Computed values

Compound & Symmetry & Theory & Remark & Magnetic moment [μ_B/atom] & observed \\
\hline
cubic MnS$_{2}$ (manganese disulphide) & Pa-3 & GGA-PBEsol & - & 0.33 & - \\
B2 CoFe & - & r2SCAN+rVV10 & doubtful: the cells may differ in a second way, such as a distortion that only some of them made, so their differences needn't come from the stated change & 2.41 & saturation moment per atom 2.35 μB (CuZn type, 0 K, ordered state) \\